Compound	Space group	System	Functional	Remark	Result
calcium palladium oxide CaPdO₃	P6₃22, #182	-	GGA-PBEsol	-	bulk modulus 106 GPa
C11b Cr₂Al	I4/mmm, #139	(110) biaxial strain, ε = +1.6%	GGA-PBEsol	-	density of states within about 0.2 eV of the Fermi level 0.864 states/eV per atom; mean Fermi velocity 2.705 10⁵ m/s; energy relative to the unstrained cell 7.417 meV/atom; mean in-plane stress, positive in tension 5.902 GPa
MnRuNiAl	F-43m	+2.25% uniaxial strain along [001]	GGA-PBEsol	-	volume 12.5 Å³/atom
titanium gallium nitride Ti₂GaN	R3̄m, #166	-	r²SCAN	-	lowest optical phonon at the zone centre (negative if imaginary) 133.8 cm⁻¹; resistivity from phonons at 300 K (in the basal plane) 23.32 μΩ cm; resistivity from phonons at 300 K (along c) 24.98 μΩ cm; electron-phonon coupling constant λ 0.318; electrons' mean free path at 300 K 7.451 nm
SrCuSeF	P4/nmm, #129	-	AM05	without LO-TO splitting	top optical phonon 297 cm-1
Ga₈PAs₃Sb₄	R3m, #160	-	HISS+SOC	doubtful: the gap is so narrow that the bands may be crossed or inverted	computed smallest direct gap 0.038 eV
GeSi3	I-42d	+1.5% uniaxial strain along [100]	r²SCAN	-	lowest optical phonon at the zone centre (negative if imaginary) 123.7 cm⁻¹
barium zirconium arsenide BaZr₂As₂	I4/mmm, #139	-	r²SCAN	-	resistivity times mean free path, ρλ (along c) 19.75 10⁻¹⁶ Ω m²
SrMgZrPt2	I-4m2	-	r²SCAN+rVV10	-	density of states within about 0.2 eV of the Fermi level 0.725 states/eV per atom
ZrTi3S8	R-3m	-	PET-OMAD-S (machine-learned potential)	-	bulk modulus 48 GPa
Sr₃CaSO₃	Amm2, #38	-	r²SCAN+D3(BJ)-ATM	-	mean electronic relative permittivity 3.891; long-wavelength refractive index (mean over directions) 1.973
MgO	P3m1	on the lattice of ZnO	SevenNet-0 (machine-learned potential)	-	lowest optical phonon at the zone centre (negative if imaginary) 92.40 cm⁻¹